Within RPBE//r²SCAN+rVV10, a neutral Ga atom on Si's site in 4H-SiC(0001):H surface (simulation cell of area 0.98 nm²) (remark: r2SCAN+rVV10 missed its lab check; a state is metallic, and so sensitive to the k-mesh) is found to have a segregation energy from the fifth atomic layer to the top atomic layer (negative if favourable) of 0.06 eV, a segregation energy from the fifth atomic layer to the third atomic layer (negative if favourable) of 0.01 eV and a segregation energy from the fifth atomic layer to the top atomic layer, with that site's H gone to the gas as ½ H2 (negative if favourable) of -0.92 eV. A neutral P atom on Si's site in 4H-SiC(11-20):H (surface supercell of 1.07 nm²) was studied in RPBE//r²SCAN+rVV10 (remark: r2SCAN+rVV10 missed its lab check), where its segregation energy from the fifth atomic layer to the top atomic layer (negative if favourable) equals -0.13 eV, its segregation energy from the fifth atomic layer to the second atomic layer (negative if favourable) equals -0.04 eV, its segregation energy from the fifth to the third atomic layer (negative if favorable) equals 0.00 eV, its segregation energy from the fifth atomic layer to the fourth atomic layer (negative if favourable) equals -0.03 eV and its segregation energy from the fifth atomic layer to the top atomic layer, with that site's H gone to the gas as ½ H2 (negative if favourable) equals -1.69 eV. A neutral Ge atom on Si's site in 4H-SiC(11-20):H surface (simulation cell of area 1.07 nm²) was studied in HSE06-D3(BJ)//r²SCAN+rVV10 (remark: r2SCAN+rVV10 missed its lab check), where its segregation energy from the fifth atomic layer to the top atomic layer (negative if favourable) equals -0.24 eV, its segregation energy from the fifth atomic layer to the second atomic layer (negative if favourable) equals -0.02 eV, its segregation energy from the fifth atomic layer to the third atomic layer (negative if favourable) equals 0.00 eV and its segregation energy from the fifth atomic layer to the fourth atomic layer (negative if favourable) equals 0.00 eV. A neutral P atom on N's site in clean (11-20)-oriented AlN surface (simulation cell of area 1.07 nm²) was studied in HSE06-D3(BJ)//r²SCAN+rVV10 (remark: r2SCAN+rVV10 missed its lab check), where its segregation energy from the fifth atomic layer to the top atomic layer (negative if favourable) equals -3.21 eV, its segregation energy from the fifth atomic layer to the second atomic layer (negative if favourable) equals -0.46 eV, its segregation energy from the fifth atomic layer to the third atomic layer (negative if favourable) equals -0.37 eV and its segregation energy from the fifth atomic layer to the fourth atomic layer (negative if favourable) equals -0.04 eV. A neutral C atom on N's site in clean (11-20)-oriented AlN surface (simulation cell of area 1.07 nm²) was studied in rev-vdW-DF2//r²SCAN+rVV10 (remark: r2SCAN+rVV10 missed its lab check), where its segregation energy from the fifth atomic layer to the top atomic layer (negative if favourable) equals -0.89 eV, its segregation energy from the fifth atomic layer to the second atomic layer (negative if favourable) equals -0.23 eV, its segregation energy from the fifth atomic layer to the third atomic layer (negative if favourable) equals -0.11 eV and its segregation energy from the fifth atomic layer to the fourth atomic layer (negative if favourable) equals -0.04 eV. Within r²SCAN+rVV10, a neutral Al atom on Ga's site in adsorbate-free GaAs(111)A in its (2×2) phase (surface supercell of 1.66 nm²) (remark: this method missed its lab check) is found to have a segregation energy from the fifth atomic layer to the top atomic layer (negative if favourable) of 0.25 eV and a segregation energy from the fifth to the third atomic layer (negative if favorable) of -0.01 eV. Within HSE06-D3(BJ)//r²SCAN+rVV10, a neutral Ga atom on Al's site in clean (11-20)-oriented AlN surface (simulation cell of area 1.07 nm²) (remark: r2SCAN+rVV10 missed its lab check) is found to have a segregation energy from the fifth atomic layer to the top atomic layer (negative if favourable) of -0.31 eV, a segregation energy from the fifth atomic layer to the second atomic layer (negative if favourable) of 0.04 eV, a segregation energy from the fifth atomic layer to the third atomic layer (negative if favourable) of -0.03 eV and a segregation energy from the fifth atomic layer to the fourth atomic layer (negative if favourable) of 0.01 eV. A neutral Ge atom on Al's site in clean AlN(11-20) (1.07 nm² cell) was studied in HSE06-D3(BJ)//r²SCAN+rVV10 (remark: r2SCAN+rVV10 missed its lab check; the reference has a trapped carrier, so it depends on that one's depth), where its segregation energy from the fifth atomic layer to the top atomic layer (negative if favourable) equals -2.31 eV, its segregation energy from the fifth atomic layer to the second atomic layer (negative if favourable) equals -0.73 eV, its segregation energy from the fifth atomic layer to the third atomic layer (negative if favourable) equals -0.51 eV and its segregation energy from the fifth atomic layer to the fourth atomic layer (negative if favourable) equals -0.21 eV. Within rev-vdW-DF2//r²SCAN+rVV10, a neutral Ge atom on Ga's site in GaN(11-20) surface without adsorbates (surface supercell of 1.14 nm²) (remark: r2SCAN+rVV10 missed its lab check; the reference has a trapped carrier, so it depends on that one's depth) is found to have a segregation energy from the fifth atomic layer to the top atomic layer (negative if favourable) of -1.21 eV, a segregation energy from the fifth atomic layer to the second atomic layer (negative if favourable) of -0.51 eV, a segregation energy from the fifth to the third atomic layer (negative if favorable) of -0.32 eV and a segregation energy from the fifth atomic layer to the fourth atomic layer (negative if favourable) of -0.13 eV. Within rev-vdW-DF2//r²SCAN+rVV10, a neutral B atom on C's site in 4H-SiC(11-20):H (surface supercell of 1.07 nm²) (remark: r2SCAN+rVV10 missed its lab check) is found to have a segregation energy from the fifth atomic layer to the top atomic layer (negative if favourable) of -0.17 eV, a segregation energy from the fifth atomic layer to the second atomic layer (negative if favourable) of -0.01 eV, a segregation energy from the fifth to the third atomic layer (negative if favorable) of 0.00 eV, a segregation energy from the fifth atomic layer to the fourth atomic layer (negative if favourable) of -0.01 eV and a segregation energy from the fifth atomic layer to the top atomic layer, with that site's H gone to the gas as ½ H2 (negative if favourable) of 0.27 eV. Within RPBE//r²SCAN+rVV10, a neutral Zn atom on Ga's site in adsorbate-free GaAs(111)A in its (2×2) phase (surface supercell of 1.66 nm²) (remark: r2SCAN+rVV10 missed its lab check; a carrier lies partly on the slab's underside) is found to have a segregation energy from the fifth atomic layer to the top atomic layer (negative if favourable) of -0.21 eV and a segregation energy from the fifth to the third atomic layer (negative if favorable) of -0.06 eV. Within HSE06-D3(BJ)//r²SCAN+rVV10, a neutral As atom on Si's site in 4H-SiC(0001):H surface (simulation cell of area 0.98 nm²) (remark: r2SCAN+rVV10 missed its lab check; a state is metallic, and so sensitive to the k-mesh; its electronic state is in doubt) is found to have a segregation energy from the fifth atomic layer to the top atomic layer (negative if favourable) of -0.21 eV, a segregation energy from the fifth atomic layer to the third atomic layer (negative if favourable) of 0.02 eV and a segregation energy from the fifth atomic layer to the top atomic layer, with that site's H gone to the gas as ½ H2 (negative if favourable) of -2.20 eV. A neutral Si atom on Ga's site in GaN(11-20) surface without adsorbates (surface supercell of 1.14 nm²) was studied in HSE06-D3(BJ)//r²SCAN+rVV10 (remark: r2SCAN+rVV10 missed its lab check; the reference has a trapped carrier, so it depends on that one's depth), where its segregation energy from the fifth atomic layer to the top atomic layer (negative if favourable) equals -0.74 eV, its segregation energy from the fifth atomic layer to the second atomic layer (negative if favourable) equals -0.77 eV, its segregation energy from the fifth to the third atomic layer (negative if favorable) equals -0.44 eV and its segregation energy from the fifth atomic layer to the fourth atomic layer (negative if favourable) equals -0.19 eV. A neutral Sn atom on Si's site in H-covered 4H-SiC(0001) (0.98 nm² cell) was studied in ωB97M-V//r²SCAN+rVV10 (remark: r2SCAN+rVV10 missed its lab check), where its segregation energy from the fifth atomic layer to the top atomic layer (negative if favourable) equals -0.64 eV and its segregation energy from the fifth to the third atomic layer (negative if favorable) equals -0.15 eV.